DFT results

- orthorhombic GaLaO3: r2SCAN+rVV10 calculated bandgap 4.46 eV [experiment: band gap = 4.4 eV (orthorhombic perovskite)]
- GeSeS (P21/c): r2SCAN+rVV10 calculated minimum direct band gap 2.26 eV